First-principles data

At the Tersoff (force field) level, GeSi3 in P3m1 (at 0.5 GPa) shows a volume of 20.5 Å³ per atom.
According to PBE0@PBE, SbGaS3 in R3c (at 0.5 GPa) has a computed band gap of 1.82 eV.